DFT results

Crystal, Space group, Theory, Result
orthorhombic CuNiScY, Amm2, DFT-r2SCAN, Bader volume averaged over Y sites 16.4 Å^3; Bader volume averaged over Sc sites 12.8 Å^3; Bader volume averaged over Ni sites 23.4 Å^3; Bader volume averaged over Cu sites 22.8 Å^3
orthorhombic PtNi2, Pnma, DFT-r2SCAN, Bader volume averaged over Ni sites 10.6 Å^3; Bader volume averaged over Pt sites 16.2 Å^3
monoclinic PtMnS4, C2/m, r²SCAN+rVV10, Bader volume averaged over Mn sites 9.1 Å^3; Bader volume averaged over Pt sites 15.5 Å^3; Bader volume averaged over S sites 22.1 Å^3
cubic Zn2YbLa, Fm-3m, DFT-r2SCAN, Bader volume averaged over La sites 25.0 Å^3; Bader volume averaged over Yb sites 19.0 Å^3; Bader volume averaged over Zn sites 27.4 Å^3